Ca2BeSi2O7 [P-421m] / r2SCAN meta-GGA / maximum longitudinal piezoelectric stress coefficient: 0.43 C/m2 / maximum longitudinal piezoelectric strain coefficient: 4.1 pC/N / largest g33 over all crystal orientations: 53.7 mV m/N / maximum shear piezoelectric coefficient: 10.0 pC/N / hydrostatic piezoelectric charge coefficient: 0.0 pC/N / maximum thickness-extensional electromechanical coupling k_t²: 1.2 %